dissociation of adsorbed MoO₂F₂ into adsorbed MoOF₂ and O on Mo(111) | harmonic transition-state theory on rev-vdW-DF2 (remark: this method missed its lab check on barriers) | lg(k_fwd/s⁻¹) at 200 °C 5.8 | lg(k_fwd/s⁻¹) at 300 °C 7.1 | lg(k_fwd/s⁻¹) at 400 °C 8.0 | log10(k_rev/s⁻¹) at 300 °C, per site at unit coverages 6.3 | log10 of the reaction probability per gas-surface collision at 300 °C 0.0
reaction Al(acac)(CH3)* → Al(acac)* + CH3* on Ru(0001), acac: acetylacetonate | harmonic transition-state theory on r2SCAN+rVV10//rev-vdW-DF2 (remark: the same calculation in rev-vdW-DF2 missed its lab check on barriers) | lg(k_fwd/s⁻¹) at 200 °C 3.2 | lg(k_fwd/s⁻¹) at 300 °C 4.9 | lg(k_fwd/s⁻¹) at 400 °C 6.0 | log10(k_rev/s⁻¹) at 300 °C, per site at unit coverages 6.7